OH-terminated amorphous Al2O3 (7.2 OH nm⁻²), HfCl4 adsorbed on a full inhibitor layer of butylphosphonic acid (bound by BuPO3H2 + OH* → PC4H10O3* + H2O; 5.4 per nm²), less one molecule per cell,, 1.11 nm² cell / r²SCAN+rVV10 (remark: it binds more strongly between the inhibitors; one patch of a glass that a learned potential made; the reference layer relaxed to a lower form; the slab has a lower form) / shortest Hf–O distance between the molecule and an inhibitor (Hf in the molecule, O in the inhibitor) 2.32 Å / height of the precursor's Hf relative to the undisturbed layer's topmost non-H atom 0.5 Å / adsorbate net charge from Bader analysis -0.04 e
model native oxide of W: a-WO3, 4.1 OH nm⁻², HfCl4 adsorbed on a full inhibitor layer of acetic acid (bound by AcOH + OH* → C2H3O2* + H2O; 3.4 per nm²), less one molecule per cell,, 1.46 nm² cell / r²SCAN+rVV10 (remark: a structure isn't fully relaxed; one patch of a glass that a learned potential made) / shortest Hf–O distance between the molecule and an inhibitor (Hf in the molecule, O in the inhibitor) 2.27 Å / height of the precursor's Hf relative to the undisturbed layer's topmost non-H atom 0.5 Å / adsorbate net charge from Bader analysis -0.06 e
amorphous SiO2 with 4.1 OH per nm², tetrakis(dimethylamido)hafnium adsorbed on a full inhibitor layer of acetic acid (bound by AcOH + OH* → C2H3O2* + H2O; 3.4 per nm²), 1.45 nm² cell / r²SCAN+rVV10 (remark: one patch of a glass that a learned potential made; the slab has a lower form) / shortest Hf–O distance between the molecule and an inhibitor (Hf in the molecule, O in the inhibitor) 2.35 Å / height of the precursor's Hf relative to the undisturbed layer's topmost non-H atom 0.1 Å / adsorbate net charge from Bader analysis 0.06 e
amorphous Si3N4, surface groups: 4.3 NH2/nm² + 4.3 NH/nm², HfCl4 adsorbed on a full inhibitor layer of HCOOH (bound by HCOOH + NH2* → CHO2* + NH3; 4.3 per nm²), less one molecule per cell,, 1.16 nm² cell / r²SCAN+rVV10 (remark: one patch of a glass that a learned potential made; the slab has a lower form) / shortest Hf–O distance between the molecule and an inhibitor (Hf in the molecule, O in the inhibitor) 2.24 Å / height of the precursor's Hf relative to the undisturbed layer's topmost non-H atom 1.2 Å / adsorbate net charge from Bader analysis -0.06 e